Computed values

When the etch step (*Si)GeHCl2 + HCl(g) → *SiH + GeHCl3(g) (HCl breaking the last Ge-Si back bond) on Si(111), with one H on each top Si atom (1.15 nm² cell) is calculated with transition-state theory on HSE06-D3(BJ)//r2SCAN+rVV10 with a CCSD(T) cluster correction (remark: r2SCAN+rVV10 missed its lab check on barriers), the log10(r/s⁻¹) for barrier crossing per vacant site from the gas at 1 Torr and 25 °C is -31.8, the log10(r/s⁻¹) for barrier crossing per vacant site from the gas at 1 Torr and 250 °C is -17.0, the log10(r/s⁻¹) for barrier crossing per vacant site from the gas at 1 Torr and 600 °C is -9.0, the log10 of the rate constant in s⁻¹ for passage from the adsorbed state through the TS at 25 °C is -26.1 and the log10 of the rate constant in s⁻¹ for passage from the adsorbed state through the TS at 250 °C is -10.0. We ran transition-state theory on HSE06-D3(BJ)//r2SCAN+rVV10 on the etch step (*O)3Si(OH) + HCl(g) → (*O)3SiCl + H2O(g) (HCl replacing OH) on amorphous SiO2 with 1.4 free OH per nm² (at the Si that starts bonded to O at 1.62, O at 1.64, O at 1.64 and O at 1.66 Å, whose 1.62 Å bond breaks, 1.45 nm² cell) (remark: r2SCAN+rVV10 missed its lab check on barriers; one patch of a glass that a learned potential made; one site of one small amorphous model; other bonds change too; the surface is metastable, as it has a lower form) and found that its log10(r/s⁻¹) for barrier crossing per vacant site from the gas at 1 Torr and 25 °C is -12.8, its log10(r/s⁻¹) for barrier crossing per vacant site from the gas at 1 Torr and 250 °C is -6.5, its log10(r/s⁻¹) for barrier crossing per vacant site from the gas at 1 Torr and 600 °C is -3.1, its log10 of the rate constant in s⁻¹ for passage from the adsorbed state through the TS at 25 °C is -8.9, its log10 of the rate constant in s⁻¹ for passage from the adsorbed state through the TS at 250 °C is 0.0 and its log10 of the rate constant in s⁻¹ for passage from the adsorbed state through the TS at 600 °C is 4.6.